Crystal & Symmetry & System & Method & Remark & Result & experiment \\
\hline
TiPd2 & I4/mmm & Lu substituting for Pd, 1 in 18 & HISS & - & average DOS within approximately ±0.4 eV of the Fermi level 0.324 states/eV per atom & - \\
CuSiAsS & R3m & - & PET-OMAD-S (machine-learned potential) & - & bulk modulus K 82 GPa & - \\
Ti-Nb-Co-Ag compound TiNbCo$_4$Ag$_2$ & P$\bar{4}$m2, tetragonal & W$_{\mathrm{Nb}}$ center, 1 of 4 replaced & PET-OMat-S (machine-learned potential) & - & substitution energy E$_{sub}$ 1.01 eV & - \\
Ni$_6$InSb (nickel indium antimonide) & P$\bar{6}$m2, hexagonal & neutral V$_{\mathrm{Ni}}$ center (site 1 of 2), 24 atoms per supercell, pure elements as reference & HSE06 & doubtful: it includes the strain energy of another functional's geometry & energy of formation 0.78 eV & - \\
Ag-Sn compound Ag$_3$Sn & Imm2, orthorhombic & (100) slab, film 9.4 angstroms in thickness & HISS & doubtful: it includes the strain energy of another functional's geometry & E$_{surf}$ 0.74 J/m^2 & - \\
Ti$_2$Mo$_5$CrN$_8$ (titanium molybdenum chromium nitride) & P3m1, trigonal & B$_{\mathrm{N}}$ center (site 4 of 8), x_B = 12.5% & LDA & - & average DOS within approximately ±0.4 eV of the Fermi level 0.464 states/eV per atom; M$_{tot}$ per cell 0.000 Bohr magnetons; highest spin moment of any atom 0.000 Bohr magnetons & - \\
Sr-Au-Bi compound Sr$_2$Au$_2$Bi & P4/mbm, tetragonal & Cu$_{\mathrm{Au}}$ center, 1 of 12 replaced & PBEsol & - & average DOS within approximately ±0.4 eV of the Fermi level 0.520 states/eV per atom & - \\
Zr-Ta-Ga compound ZrTa$_3$Ga$_2$ & Fmm2, orthorhombic & (110) slab, film 6.7 angstroms in thickness & HISS & - & work function Φ 4.02 eV & - \\
Y$_2$Sc$_2$In$_3$N$_7$ (yttrium scandium indium nitride) & R3m, rhombohedral & neutral Sc$_{\mathrm{Y}}$ center (site 1 of 2), 42 atoms per supercell, pure elements as reference & vdW-DF-cx & doubtful: it includes the strain energy of another functional's geometry & energy of formation -0.25 eV & - \\
GeO$_2$ (germania) & Pna2$_1$, orthorhombic & (100) slab, film 5.2 angstroms in thickness & r2SCAN+D3(BJ) & - & ionization energy 8.52 eV & - \\
MnAl (manganese aluminum) & Pm$\bar{3}$m, cubic & (110) slab, film 14.4 angstroms in thickness & r2SCAN+rVV10 & - & average DOS within approximately ±0.2 eV of the Fermi level 0.470 states/eV per atom; spin polarisation near the Fermi level -39.02 %; highest spin moment of any atom 3.891 Bohr magnetons & - \\
Y$_3$GaN (yttrium gallium nitride) & Pm$\bar{3}$m, cubic & neutral V$_{\mathrm{Y}}$ center, 40 atoms per supercell, pure elements as reference & optB88-vdW & doubtful: it includes the strain energy of another functional's geometry & energy of formation 1.81 eV & - \\
SnGeBi$_4$Te$_8$ & P2/m, monoclinic & - & rVV10 & - & bulk modulus K 35 GPa & - \\
InCu$_2$SeS$_2$ & Cc, monoclinic & Sb$_{\mathrm{Se}}$ center, 1 of 6 replaced & r2SCAN & - & a-axis length 6.808 Å; b 11.73 Å; lattice constant c 6.775 Å; doped-site bond distance d$_{avg}$, averaged over the 4 nearest neighbours 2.611 Å; ΔV/V (per-atom volumes) 1.063 % & - \\
(110)-oriented Bi$_3$AgO$_4$Br$_2$ surface & Amm2, orthorhombic & film 3.9 angstroms in thickness & HSE06 & - & computed band gap 3.36 eV & - \\
La3RuIn & P63/mmc & - & PET-OMat-S (machine-learned potential) & - & formation energy per atom -0.40 eV atom⁻¹ & - \\
Si (silicon) & - & - & r2SCAN & - & a-axis length 5.440 Å & a = 5.4 Å (diamond) \\
Nb-Rh compound NbRh$_5$ & Cmmm, orthorhombic & (100) slab, film 7.7 angstroms in thickness & r2SCAN & - & computed band gap 0.00 eV & - \\
YAuSi (yttrium gold silicide) & P$\bar{6}$m2, hexagonal & (11$\bar{2}$0) slab, film 4.3 angstroms in thickness & PBEsol & - & E$_{surf}$ 1.59 J/m^2 & - \\
Cd4HgS4Te & Cm & (010) surface, 6.3 Å film & HISS & - & computed band gap 2.72 eV & - \\
(11$\bar{2}$0)-oriented Mg$_2$SeTe surface & P3m1, trigonal & film 8.8 angstroms in thickness & PBEsol & - & E$_{surf}$ 0.35 J/m^2 & - \\
PdPtTeSe$_3$ & Pc, monoclinic & - & HSE06 & doubtful: it includes the strain energy of another functional's geometry & formation energy per atom -0.36 eV atom⁻¹ & - \\
B2 nickel monoaluminide & - & Ti$_{\mathrm{Ni}}$ center, 1 of 16 replaced & optB88-vdW & - & average DOS within approximately ±0.4 eV of the Fermi level 0.536 states/eV per atom; spin polarisation near the Fermi level -1.98 %; M$_{tot}$ per cell 1.443 Bohr magnetons; highest spin moment of any atom 0.782 Bohr magnetons & - \\
Pt$_4$TiSe$_5$Te$_5$ & P3m1, trigonal & P$_{\mathrm{Te}}$ center (site 2 of 5), x_P = 20% & LDA & - & average DOS within approximately ±0.4 eV of the Fermi level 0.400 states/eV per atom; M$_{tot}$ per cell 0.000 Bohr magnetons; highest spin moment of any atom 0.000 Bohr magnetons & - \\
KInO2 & P63/mmc & (11-20) surface, 5.0 Å film & HSE06 & - & average nearest-neighbor distance 2.177 Å; film thickness measured between the outermost atomic centers 4.146 Å; shortest interatomic distance d$_{min}$ 1.989 Å & - \\
CaNi5Al7 & C2 & Ga substituting for Al (next to 6 Al and 4 Ni), 1 in 14 & PBEsol & - & substitution energy E$_{sub}$ 0.07 eV & - \\
Pd$_5$SnSe$_2$ (palladium tin selenide) & I4/mmm, tetragonal & - & BEEF-vdW & - & average DOS within approximately ±0.2 eV of the Fermi level 0.535 states/eV per atom & - \\
Pt4BiSb3As4 & R3 & - & HSE06 & doubtful: it includes the strain energy of another functional's geometry & formation energy per atom -0.59 eV atom⁻¹ & - \\
PdCu$_4$Sb (palladium copper antimonide) & F$\bar{4}$3m, cubic & neutral V$_{\mathrm{Cu}}$ center, 24 atoms per supercell, pure elements as reference & PBEsol & - & energy of formation 0.71 eV & - \\
InAlSb2 & P-4m2 & (100) surface, 15.7 Å film & HSE06 & - & average nearest-neighbor distance 2.725 Å; film thickness measured between the outermost atomic centers 14.27 Å; shortest interatomic distance d$_{min}$ 2.632 Å & - \\
V-Ru-Rh-Zn compound VRuRhZn & F$\bar{4}$3m, cubic & (110) slab, film 4.2 angstroms in thickness & HSE06 & - & computed band gap 0.00 eV & - \\
MnTlAsI$_6$ & P312, trigonal & - & PBEsol & - & elastic stiffness constant C$_{33}$ 15.58 GPa; elastic stiffness constant C$_{44}$ 8.27 GPa; highest spin moment of any atom 4.420 Bohr magnetons; Poisson's ratio ν$_H$ in the Hill approximation 0.317; longitudinal acoustic velocity (polycrystalline average) 2.208 km s⁻¹; polycrystalline shear wave velocity 1.144 km s⁻¹ & - \\